First-principles data

crystal; symmetry; case; functional; surface energy [J/m²]
CuCd2InSe4 (010); Cm; 8.4 Å slab; PBEsol; 0.32